| compound | space group | theory | ρ_calc [g/cm3] | formation energy ΔEcp relative to the most competing phases [meV atom⁻¹] | atomization energy per atom [eV atom⁻¹] |
|---|---|---|---|---|---|
| Ga3O3N | R-3m | DFT (r2SCAN) | 6.25 | 46 | 4.71 |